First-principles data

r2SCAN gives ZnCuBa2O4 (No. 123) an E above hull of 81 meV per atom, a crystal binding energy relative to isolated atoms of 4.58 eV/atom and a density of 5.55 g/cc.

r2SCAN gives Y6TeS12 (No. 148) a position of the reflectivity dip of 610 nm and a reflectance at the dip of 18 %.

r2SCAN+U+rVV10 gives CuAl2Se4O12 (No. 14) a net magnetic moment μ of 0.00 Bohr magnetons per atom.

HSE06 gives Li3Dy2ErS6 (C2/m) (remark: 4f levels left out) a calculated band gap of 2.86 eV.

r2SCAN predicts that V2TmK3O8 (No. 164) has a mean atoms-in-molecules (AIM) charge on K of 0.87 e, a mean atoms-in-molecules (AIM) charge on Tm of 2.25 e, a mean atoms-in-molecules (AIM) charge on V of 2.24 e and a mean atoms-in-molecules (AIM) charge on O of -1.17 e.

r2SCAN gives TiNbB2 (Amm2) an ε1 at 633 nm of 5.1 and an imaginary part of the dielectric constant at a wavelength of 633 nm of 20.

r2SCAN+rVV10 gives In2PbNaI6 (No. 146) a number of electrons in occupied 5p states per I atom of 5.3 and an occupied I 5p band centre relative to EF of -2.78 eV.

r2SCAN predicts that Au2Ag2Ge (No. 12) has a mean atoms-in-molecules (AIM) charge on Ag of 0.17 e, a mean atoms-in-molecules (AIM) charge on Au of -0.33 e and a mean atoms-in-molecules (AIM) charge on Ge of 0.33 e.

r2SCAN+rVV10 gives Am4O3Br4 (No. 25) an average Bader volume of Am of 20.9 Å^3, an average Bader volume of O of 12.8 Å^3 and an average Bader volume of Br of 30.9 Å^3.

r2SCAN+rVV10 predicts that SnAlAg2Se4 (No. 82) has an unscreened plasma frequency of 1.24 eV, an rms band velocity at the Fermi level of 2.24 ×10⁵ m/s, a λ × ρ0 of 80.8 ×10⁻¹⁶ Ω m², a lowest plasma frequency ωp of 0.99 eV, a highest plasma frequency ωp in any direction of 1.34 eV and a best-axis ρλ of 70.1 ×10⁻¹⁶ Ω m².

HSE06 predicts that CoSn(BO3)2 (R-3) has a size of the largest magnetic moment inside any cobalt atomic sphere of 2.67 μB.

r2SCAN+rVV10 predicts that (N2H6)(C2O2N8) (No. 2) has a second-order elastic constant C24 of 4.3 GPa, a second-order elastic constant C25 of -1.1 GPa, a second-order elastic constant C26 of -8.1 GPa, a second-order elastic constant C34 of -3.0 GPa, a second-order elastic constant C35 of 9.9 GPa and a second-order elastic constant C36 of -6.1 GPa.

r2SCAN+U gives PuNa3Br7 (No. 8) a net magnetic moment μ of 0.00 Bohr magnetons per atom.

r2SCAN gives Zr10CuSn7 (P-31m) a bare intraband plasma frequency ħω_p of 2.48 eV, a minimum unscreened plasma energy over polarizations of 1.79 eV, a position of the lowest plasmon resonance of 16.08 eV, a percentage of solar radiation absorbed by an opaque slab of 49 %, a fraction of daylight transmitted by a 10-nm-thick film of 25 % and a hyperbolic spectral bandwidth Δ(ħω) of 0.00 eV.

r2SCAN predicts that Ga3Pt4Sr2P (No. 115) has a number of electrons in occupied 3p states per P atom of 3.7 and an occupied P 3p band centre relative to EF of -4.17 eV.

r2SCAN gives AuPdBa2 (No. 123) a Vzz at the Ba nucleus of -0.06 ×10²¹ V/m², a Ba-site field-gradient asymmetry parameter of 0.00, an unsigned quadrupole coupling constant (QCC) of Ba of 0.338 MHz, a highest nuclear quadrupole resonance frequency of barium of 0.169 MHz, a Vzz at the Pd nucleus of 0.40 ×10²¹ V/m² and a Pd-site field-gradient asymmetry parameter of 0.00.

r2SCAN shifted to the HSE06 gap gives SnZnF4 (No. 1) a n(0) of 1.73, an ε∞ of 3.00, a refractive index at 589 nm of 1.77, an optical birefringence (λ → ∞) of 0.095, an optical anisotropy Δn (589 nm) of 0.124 and an Abbe coefficient of 24.

r2SCAN predicts that Zn5IrLa6 (No. 65) has an unscreened plasma frequency of 3.16 eV, an rms band velocity at the Fermi level of 3.60 ×10⁵ m/s, a λ × ρ0 of 20.0 ×10⁻¹⁶ Ω m², a lowest plasma frequency ωp of 3.09 eV, a highest plasma frequency ωp in any direction of 3.25 eV and a best-axis ρλ of 18.0 ×10⁻¹⁶ Ω m².

r2SCAN predicts that Cs2CO3 (Pnma) has a closest C–O contact distance of 1.29 Å and a closest Cs–O contact distance of 3.02 Å.

HSE06 predicts that AgSbBr4 (No. 15) has a calculated min. direct gap of 2.89 eV, a calculated Eg^SOC of 2.65 eV and a calculated smallest direct gap including spin–orbit coupling (SOC) of 2.74 eV.

r2SCAN predicts that Tl3As2F9 (No. 164) has an in-plane (ab) hole effective mass of 0.89 m_0 and a mh* along c of 3.3 m_0.

r2SCAN predicts that Mg3Pt3Al (Cmmm) has a lightness in the CIE L*a*b* color space of 82, an a* (CIELAB colour) of 4, a b* value of 7 and a C* (CIELAB color) of 8.

HSE06 predicts that zirconium diiodide (No. 2) has a calculated min. direct gap of 1.09 eV and a calculated Eg^SOC of 1.06 eV. In experiments on ZrI2 (α (β-MoTe2 type), P21/m), the band gap is 0.1 eV (approximate, electrical).

r2SCAN+rVV10 predicts that GaBiSr2Te5 (No. 36) has an electron density-of-states effective mass of 0.21 m_0, an effective density of states at the conduction band edge at room temperature of 2.4e+18 per cm³, an energy separation to the next conduction band of 0.66 eV, a hole effective mass of 0.56 m_0, a density of states effective mass of holes of 1.4 m_0 and an effective density of states for holes at room temperature of 4.2e+19 per cm³.